First-principles data

## amorphous SiO2 with 4.1 OH per nm², reaction [C2H2N3]* + Ru(tmm)(CO)3 → [C2H2N3]Ru(tmm)(CO)2* + CO (Ru(tmm)(CO)3 = tricarbonyl(trimethylenemethane)ruthenium) at a full inhibitor layer of 1,2,4-triazole (bound by triazole + OH* → C2H2N3* + H2O; 3.4 per nm²), less one molecule per cell,, 1.45 nm² cell, gas at 10 Pa
transition-state theory on optB88-vdW//r²SCAN+rVV10 results
remark: not checked against measurements; from a constrained structure, not a true saddle; one patch of a glass that a learned potential made; the slab has a lower form; with estimated vibrations
log10 of net reaction events per site per second at 150 °C, disregarding competing reactions: -14.5
log10 of net reaction events per site per second at 250 °C, disregarding competing reactions: -11.9
log10 of net reaction events per site per second at 350 °C, disregarding competing reactions: -10.1

## amorphous HfO2 surface with an OH density of 6.7 nm⁻², reaction O-H* + ZrCp(NMe2)3 → O-Zr(C5H5)(NMe2)2* + HNMe2 (ZrCp(NMe2)3 = (cyclopentadienyl)tris(dimethylamido)zirconium), 1.19 nm² cell, gas at 10 Pa
transition-state theory on ωB97M-V//r²SCAN+rVV10 results
remark: r2SCAN+rVV10 missed its lab check on sticking probabilities; an upper limit; includes a rearrangement of the surface; no saddle was found; one patch of a glass that a learned potential made
log10 of net reaction events per site per second at 150 °C, disregarding competing reactions: 4.2
log10 of net reaction events per site per second at 250 °C, disregarding competing reactions: 4.1
log10 of net reaction events per site per second at 350 °C, disregarding competing reactions: 4.1
log10 of net reaction events per site per second at 450 °C, disregarding competing reactions: 4.0

## bare ruthenium(0001), reaction Ru(tmm)(CO)3 → Ru(tmm)(CO)2* + CO* (Ru(tmm)(CO)3 = tricarbonyl(trimethylenemethane)ruthenium) at a full inhibitor layer of 1,2,4-triazole (bound by triazole → C2H3N3*; 3.8 per nm²), less one molecule per cell,, 1.57 nm² cell, gas at 10 Pa
transition-state theory on r²SCAN+rVV10 results
remark: not checked against measurements; from a constrained structure, not a true saddle; the inhibitors move aside, over an unknown barrier; the top may be a constrained point on the way into the layer; with estimated vibrations
log10 of net reaction events per site per second at 150 °C, disregarding competing reactions: 4.2
log10 of net reaction events per site per second at 250 °C, disregarding competing reactions: 4.2
log10 of net reaction events per site per second at 350 °C, disregarding competing reactions: 3.8

## bare W(110), reaction MoCp2H2 → C10H11Mo* + H* (by C-H scission; MoCp2H2 = bis(cyclopentadienyl)dihydridomolybdenum) at a full inhibitor layer of acetic acid (bound by AcOH → C2H3O2* + ½ H2; 7.4 per nm²), less one molecule per cell,, 1.48 nm² cell, gas at 10 Pa
transition-state theory on optB88-vdW//r²SCAN+rVV10 results
remark: not checked against measurements; a higher saddle may lie on the way; a product has no bond to the surface, and might desorb; with estimated vibrations
log10 of net reaction events per site per second at 150 °C, disregarding competing reactions: -33.9
log10 of net reaction events per site per second at 250 °C, disregarding competing reactions: -27.6
log10 of net reaction events per site per second at 350 °C, disregarding competing reactions: -23.3

## amorphous Al2O3 with 7.2 OH per nm², reaction O-H* + APTES → O-Si(OEt)2(C3H8N)* + EtOH (APTES = (3-aminopropyl)triethoxysilane), 1.11 nm² cell, gas at 10 Pa
transition-state theory on HSE06-D3(BJ)//r²SCAN+rVV10 results
remark: r2SCAN+rVV10 missed its lab check on sticking probabilities; crowded by its periodic images; one patch of a glass that a learned potential made; the slab has a lower form
log10 of net reaction events per site per second at 150 °C, disregarding competing reactions: -2.1
log10 of net reaction events per site per second at 250 °C, disregarding competing reactions: 0.6
log10 of net reaction events per site per second at 350 °C, disregarding competing reactions: 2.3
log10 of net reaction events per site per second at 450 °C, disregarding competing reactions: 1.9

## amorphous Si3N4 with 4.3 NH2 and 4.3 NH per nm², reaction N-H* + Ru(tmm)(CO)3 → N-Ru(CO)3(tmm·H)* (Ru(tmm)(CO)3 = tricarbonyl(trimethylenemethane)ruthenium) at a full inhibitor layer of methanesulfonic acid (bound by MeSO3H + NH2* → CH3SO3* + NH3; 3.4 per nm²), less one molecule per cell,, 1.16 nm² cell, gas at 10 Pa
transition-state theory on rev-vdW-DF2//r²SCAN+rVV10 results
remark: not checked against measurements; its edge-sharing tetrahedra may be unusually reactive; one patch of a glass that a learned potential made; the product can fall back, so it assumes a further step that takes 1 s; the slab has a lower form; with estimated vibrations
log10 of net reaction events per site per second at 150 °C, disregarding competing reactions: -24.7
log10 of net reaction events per site per second at 250 °C, disregarding competing reactions: -22.6
log10 of net reaction events per site per second at 350 °C, disregarding competing reactions: -21.1

## bare (100) face of TiN, reaction [C2H2N3]* + MoO2Cl2 → Cl* + [C2H2N3]MoO2Cl* at a full inhibitor layer of 1,2,4-triazole (bound by triazole → C2H2N3* + ½ H2; 5.6 per nm²), less one molecule per cell,, 1.78 nm² cell, gas at 10 Pa
transition-state theory on r²SCAN+rVV10 results
remark: not checked against measurements; in the adsorbed product the ligand only bridges to the surface; the product can fall back, so it assumes a further step that takes 1 s; with estimated vibrations
log10 of net reaction events per site per second at 250 °C, disregarding competing reactions: 1.6
log10 of net reaction events per site per second at 400 °C, disregarding competing reactions: 3.4
log10 of net reaction events per site per second at 550 °C, disregarding competing reactions: 1.2